Calculated properties

Formula	Case	Method	Remark	Energy of the final state relative to the neutral passivated site alone and HF in the gas [eV]
As dangling-bond defect (two Ga back bonds) in the near-interface region of the Al2O3/GaAs(001) stack with As-terminated GaAs	0.7 Å into the GaAs from interface 1, the upper As-terminated (001) face of GaAs against Al2O3, total charge 0, reaction: among the atoms of As-H + HF, a step that breaks As-H and F-H and forms As-As and H-H	RPBE	one path at one site in one model; not checked against measurements	-1.07